Simulation summary

According to DD-RSH-CAM, substitutional Nb on the Cd site in CdMg$_3$Te$_4$ (P$\bar{4}$3m) (ordered alloy) has a minimum Nb–Te interatomic distance in charge state +2 of 2.67 Å, an off-centre displacement of the Nb atom at charge +2 of 0.01 Å, a minimum Nb–Te interatomic distance in charge state +1 of 2.77 Å, an off-centre displacement of the Nb atom at charge +1 of 0.01 Å, a minimum Nb–Te interatomic distance in charge state 0 of 2.83 Å and an off-centre displacement of the Nb atom at charge 0 of 0.16 Å.